DFT results

LAK on r2SCAN geometries run on melt-quenched amorphous InGaZnO4 (quench rate 3 K/ps), O atom (bonded to 3 In and 1 Ga; 2.95 Å from the defect) at an O vacancy with one H 3.4 Å away (charge -1; as H on metal; the missing O was bonded to 2 Ga and 2 Zn; the metals nearest to the vacant site are Zn at 1.3 Å, Zn at 1.6 Å, Ga at 2.3 Å, In at 2.8 Å and Ga at 3.2 Å) (remark: such values missed their lab check; a learned potential made the glass; it may ionize in a larger cell; metals trap two of the electrons, and in HSE06 such forms are almost never as stable as charge +1) finished: quadrupole coupling C_Q of ¹⁷O = -2.42 MHz